Computed values

cubic Ru4ThP12 [No. 204], neutral phosphorus-site vacancy, supercell size: 34 atoms, reference: pure elements | DFT-HSE06 (remark: doubtful: it includes the strain energy of another functional's geometry) | formation energy: 4.08 eV
cubic PdV6Sb [No. 200], palladium-site platinum, substitution level 1/4 | PET-OMat-S (machine-learned potential) | ΔE_sub: -1.31 eV
1T-TiS2 [P-3m1], Fe substituting for Ti, 11.1% Fe | rVV10 (remark: doubtful: the moment doesn't fit the electron count, so bands are partly filled on this k-mesh) | density of electronic states g(E) within roughly 0.4 eV on either side of the Fermi level: 0.315 states/eV per atom | spin polarization near the Fermi level: -35.06 % | total spin magnetic moment of the cell: 1.736 Bohr magnetons | maximum local spin moment: 1.614 Bohr magnetons
monoclinic NbHf6C4N3 [No. 8], neutral hafnium-site vacancy (site 4 of 6), 42 atoms per supercell | DFT-PBEsol | density of electronic states g(E) within roughly 0.4 eV on either side of the Fermi level: 0.274 states/eV per atom
hexagonal Al6Cu3Sr2 (10-10) surface [No. 189], slab thickness = 20.1 Å | DFT-PBEsol | calculated band gap: 0.00 eV
Nb2In5 [P4/mbm] | rev-vdW-DF2 (remark: doubtful: it includes the strain energy of another functional's geometry) | formation energy from the elements: -0.01 eV/atom
orthorhombic NiFe5Hf6 (001) surface [No. 71], slab thickness = 6.6 Å | HISS (remark: doubtful) | E_vac − EF: 4.34 eV
tetragonal ZnRu5Nb4 (110) surface [No. 123], slab thickness = 6.7 Å | DFT-HSE06 | E_vac − EF: 4.64 eV
orthorhombic Au3Y [No. 59] | DFT-HSE06 (remark: doubtful: it includes the strain energy of another functional's geometry) | formation energy from the elements: -0.73 eV/atom
Au2AgIn [I-4m2], (100) surface, 6.1 Å film | DFT-r2SCAN | mean nearest-neighbour (NN) spacing: 2.864 Å | z_max − z_min of the slab's atomic positions: 4.567 Å | shortest interatomic distance: 2.806 Å
monoclinic AlCdAgTe3 (010) surface [No. 8], slab thickness = 4.4 Å | DFT-HSE06 | electron affinity (EA): 3.00 eV
cubic CoRhMgSi (110) surface [No. 216], slab thickness = 4.1 Å | DFT (LDA) | density of electronic states g(E) within roughly 0.2 eV on either side of the Fermi level: 0.966 states/eV per atom